(101) Cu4Pd5 surface (I4/mmm), film thickness 13.4 Å by HSE06 → theoretical band gap 0.0 eV
Ga6Ni6Hf (C2/m), substitutional Zn on the Ga site (site 3 of 3), substitution level 1/12 by optPBE-vdW → D(E) averaged from about 0.4 eV below to about 0.4 eV above EF 0.591 states/eV per atom
AlGa6AsSb6 (Imm2), neutral antisite Al on the Sb sublattice (site 2 of 3), 28-atom cell, chemical potentials of the pure elements by r2SCAN (remark: doubtful) → energy of formation 1.7 eV
(010) Hg2MgSSe2 surface (Cmc21), film thickness 10.9 Å by PET-OMat-S (machine-learned potential) → surface energy σ 0.2 J/m2